Within optB88-vdW//rev-vdW-DF2, the reaction Ir(CH2CHCHCH2)Cp(g) + 3 CH3OH(g) → Ir(s) + 9/2 C2H2(g) + 3 CO(g) + 7 H2(g) (remark: this method missed its lab check, putting depositions too far uphill) is found to have a reaction energy without zero-point or thermal corrections of 12.98 eV, a reaction free energy at 200 °C with each gas at 1 bar of 4.06 eV, a reaction free energy at 300 °C with each gas at 1 bar of 2.59 eV and a reaction free energy at 400 °C with each gas at 1 bar of 1.10 eV. the reaction Ta(CH3)3Cl2(g) + Si2Cl6(g) + 11/2 H2(g) → TaSi2(s) + 3 CH4(g) + 8 HCl(g) was studied in optB88-vdW//rev-vdW-DF2 (remark: this method missed its lab check, putting depositions too far uphill), where its reaction energy without zero-point or thermal corrections equals 2.92 eV, its reaction free energy at 200 °C with each gas at 1 bar equals 0.97 eV, its reaction free energy at 300 °C with each gas at 1 bar equals 0.52 eV and its reaction free energy at 400 °C with each gas at 1 bar equals 0.09 eV. Within r2SCAN+rVV10//rev-vdW-DF2, the reaction Ru(acac)3(g) → Ru(s) + 15/4 C2H4(g) + 6 CO(g) + 3/2 CH4(g) (acac: acetylacetonate) (remark: this method missed its lab check, putting depositions too far uphill) is found to have a reaction energy without zero-point or thermal corrections of 9.32 eV, a reaction free energy at 200 °C with each gas at 1 bar of 0.76 eV, a reaction free energy at 300 °C with each gas at 1 bar of -0.85 eV and a reaction free energy at 400 °C with each gas at 1 bar of -2.43 eV. Within r2SCAN+rVV10//rev-vdW-DF2, the reaction 2 Ru(EtCp)2(g) + 3 SiH2Cl2(g) → Ru2Si3(s) + 4 cyclo[C(CHCH3)CHCHCHCH](g) + 2 H2(g) + 6 HCl(g) (remark: this method missed its lab check, putting depositions too far uphill) is found to have a reaction energy without zero-point or thermal corrections of 6.98 eV, a reaction free energy at 200 °C with each gas at 1 bar of 1.39 eV, a reaction free energy at 300 °C with each gas at 1 bar of 0.38 eV and a reaction free energy at 400 °C with each gas at 1 bar of -0.64 eV.